Calculations on Ba2ZnSb2 (Ibam) with r²SCAN with spin–orbit coupling (remark: The undoped crystal's own electrons and holes change the coefficient by 10 μV/K or more up to 10¹⁹ per cm³ at 600 K and up to 10¹⁹ at 900 K, and the second set's often at heavier doping and lower temperature too. Those values hang on the gap, and on giving electrons and holes the same relaxation time. r2SCAN usually makes a gap too narrow. HSE06 gives these bands a gap of 0.58 eV) yield an undoped conductivity σ along lattice vector a divided by scattering time τ at 300 K of 0.00067 ×10¹⁸ per Ω m s, an undoped conductivity σ along lattice vector a divided by scattering time τ at 600 K of 0.11 ×10¹⁸ per Ω m s, an undoped conductivity σ along lattice vector a divided by scattering time τ at 900 K of 0.73 ×10¹⁸ per Ω m s, an intrinsic b-axis conductivity per unit relaxation time (σb/τ) at T = 300 K of 0.0012 ×10¹⁸ per Ω m s, an intrinsic b-axis conductivity per unit relaxation time (σb/τ) at T = 600 K of 0.15 ×10¹⁸ per Ω m s and an intrinsic b-axis conductivity per unit relaxation time (σb/τ) at T = 900 K of 0.90 ×10¹⁸ per Ω m s.